{"compound": "Sc2Se3", "space_group": "Fddd", "system": "(001) surface, 11.4 Å film", "method": "HSE06", "surface energy γ [J/m2]": 0.43}
{"compound": "Cd3SeTe2", "space_group": "Cc", "system": "(010) surface, 6.7 Å film", "method": "MACE-MPA-0+D3(BJ) (machine-learned potential)", "surface energy γ [J/m2]": 0.39}
{"compound": "(110)-oriented La2NSeF surface", "space_group": "C2/m", "system": "slab thickness = 11.4 Å", "method": "HISS", "remark": "doubtful: it includes the strain energy of another functional's geometry", "surface energy γ [J/m2]": 0.88}
{"compound": "(11-20)-oriented BaLaPd2Sb2 surface", "space_group": "P-3m1", "system": "slab thickness = 9.1 Å", "method": "PBEsol", "surface energy γ [J/m2]": 0.88}
{"compound": "(100)-oriented LaSc2Al2 surface", "space_group": "P4/mbm", "system": "slab thickness = 8.5 Å", "method": "PBEsol", "surface energy γ [J/m2]": 1.45}
{"compound": "BaLaAl2Ge2", "space_group": "P-3m1", "system": "(11-20) surface, 6.4 Å film", "method": "PBEsol", "surface energy γ [J/m2]": 0.98}
{"compound": "Ga2PSb", "space_group": "C2/m", "system": "(010) surface, 5.5 Å film", "method": "LDA", "remark": "doubtful: it includes the strain energy of another functional's geometry", "surface energy γ [J/m2]": 0.78}
{"compound": "(001)-oriented SrY2F8 surface", "space_group": "C2", "system": "slab thickness = 15.4 Å", "method": "SevenNet-0 (machine-learned potential)", "surface energy γ [J/m2]": 0.44}
{"compound": "(100)-oriented Cd2Zn3SSe4 surface", "space_group": "C2", "system": "slab thickness = 9.1 Å", "method": "r2SCAN", "surface energy γ [J/m2]": 0.75}
{"compound": "(110)-oriented Co2Ni surface", "space_group": "I4/mmm", "system": "slab thickness = 8.6 Å", "method": "MEAM (force field)", "surface energy γ [J/m2]": 1.99}
{"compound": "(110)-oriented Cs2Zn2STe2 surface", "space_group": "C2/m", "system": "slab thickness = 8.2 Å", "method": "r2SCAN+rVV10+SOC", "remark": "doubtful: it includes the strain energy of another functional's geometry", "surface energy γ [J/m2]": 0.30}
{"compound": "(010)-oriented Cr4Ni surface", "space_group": "Fmmm", "system": "slab thickness = 3.9 Å", "method": "PBEsol", "surface energy γ [J/m2]": 3.10}
{"compound": "(110)-oriented KAg3Te2 surface", "space_group": "C2/m", "system": "slab thickness = 8.6 Å", "method": "TM", "remark": "doubtful: it includes the strain energy of another functional's geometry", "surface energy γ [J/m2]": 0.37}
{"compound": "niobium(II) oxide (NbO)", "space_group": "Pm-3m", "system": "(110) slab, slab thickness = 6.9 Å", "method": "CHGNet 0.3.0 (machine-learned potential)", "surface energy γ [J/m2]": 1.48}
{"compound": "HfPtNiZn", "space_group": "I-4m2", "system": "(100) surface, 9.9 Å film", "method": "PBEsol", "surface energy γ [J/m2]": 2.03}
{"compound": "(100)-oriented LaPtBN surface", "space_group": "P4/nmm", "system": "slab thickness = 9.5 Å", "method": "r2SCAN+SOC", "remark": "doubtful: it includes the strain energy of another functional's geometry", "surface energy γ [J/m2]": 1.71}
{"compound": "TaMoN", "space_group": "P4/nmm", "system": "(101) surface, 11.4 Å film", "method": "r2SCAN+SOC", "remark": "doubtful: it includes the strain energy of another functional's geometry", "surface energy γ [J/m2]": 3.42}
{"compound": "Ir2Co2NiAl5", "space_group": "P2/m", "system": "(110) surface, 7.9 Å film", "method": "PBEsol", "surface energy γ [J/m2]": 2.80}
{"compound": "(110)-oriented Co2Pd2Ni3 surface", "space_group": "Imm2", "system": "slab thickness = 10.4 Å", "method": "r2SCAN+rVV10", "remark": "doubtful: it includes the strain energy of another functional's geometry", "surface energy γ [J/m2]": 2.12}
{"compound": "(100)-oriented Nb5Mo4 surface", "space_group": "I4/mmm", "system": "slab thickness = 14.4 Å", "method": "PET-MAD-S 1.6 (machine-learned potential)", "surface energy γ [J/m2]": 3.14}
{"compound": "(110)-oriented PdTl2Cl6 surface", "space_group": "Fm-3m", "system": "slab thickness = 13.7 Å", "method": "rev-vdW-DF2", "remark": "doubtful: it includes the strain energy of another functional's geometry", "surface energy γ [J/m2]": 0.20}
{"compound": "(11-20)-oriented Pb2CdSnTe4 surface", "space_group": "R3m", "system": "slab thickness = 6.7 Å", "method": "HSE06", "surface energy γ [J/m2]": 0.33}
{"compound": "(100)-oriented U2Ni2In surface", "space_group": "P4/mbm", "system": "slab thickness = 3.7 Å", "method": "r2SCAN", "remark": "doubtful", "surface energy γ [J/m2]": 1.45}
{"compound": "(10-10)-oriented IrPd2Te6 surface", "space_group": "P-31m", "system": "slab thickness = 12.3 Å", "method": "r2SCAN", "surface energy γ [J/m2]": 0.64}
{"compound": "(010)-oriented Sr2Cu surface", "space_group": "C2/m", "system": "slab thickness = 8.6 Å", "method": "vdW-DF3-opt2", "remark": "doubtful: it includes the strain energy of another functional's geometry", "surface energy γ [J/m2]": 0.60}
{"compound": "dichromium carbide (Cr2C)", "space_group": "R-3m", "system": "(11-20) slab, slab thickness = 4.1 Å", "method": "HSE06", "remark": "doubtful: it includes the strain energy of another functional's geometry", "surface energy γ [J/m2]": 3.46}
{"compound": "(100)-oriented B19 MoRh surface", "system": "slab thickness = 13.1 Å", "method": "PBEsol", "surface energy γ [J/m2]": 2.65}
{"compound": "(100)-oriented Sr2SnS3 surface", "space_group": "C2/c", "system": "slab thickness = 12.6 Å", "method": "PBEsol", "surface energy γ [J/m2]": 0.78}
{"compound": "La4RhIn", "space_group": "C2/c", "system": "(001) surface, 11.2 Å film", "method": "PBEsol", "surface energy γ [J/m2]": 0.94}
{"compound": "(101)-oriented HfCoGe2 surface", "space_group": "P4/nmm", "system": "slab thickness = 10.4 Å", "method": "r2SCAN", "surface energy γ [J/m2]": 1.70}
{"compound": "silver gallate (AgGaO2)", "space_group": "Pna21", "system": "(010) slab, slab thickness = 14.2 Å", "method": "HSE06", "surface energy γ [J/m2]": 1.05}
{"compound": "(11-20)-oriented WMoCrC3 surface", "space_group": "P3m1", "system": "slab thickness = 8.5 Å", "method": "PBEsol", "surface energy γ [J/m2]": 3.77}